Computed values

- ZrLi2AgNaO4 in Cm: r²SCAN mean distance from Na to its 5 nearest neighbours 2.413 Å, mean distance from Ag to its 5 nearest neighbours 2.490 Å
- LiNa3Rb2H6 in C2: r²SCAN mean distance from Na to its 5 nearest neighbours 2.302 Å, mean distance from Li to its 5 nearest neighbours 2.141 Å